First-principles data

At the HSE06 level, Pb3Hf2S7 [I4/mmm] shows a calculated min. direct gap of 2.017 eV and a directional harmonic mean hole mass ⟨1/mh*⟩⁻¹ of 0.824 m₀.
At the PBEsol level, LaYSc2O6 [P4/mmm] shows a volume of 12.8 Å3/atom.
According to LDA, GeZr3O8 [P-4m2] (remark: doubtful: it includes the strain energy of another functional's geometry) has an enthalpy of formation of -3.26 eV per atom.
According to PBEsol, Mn5Au3 [P4/mmm] (remark: not the ground state) has a volume of 14.7 Å3/atom.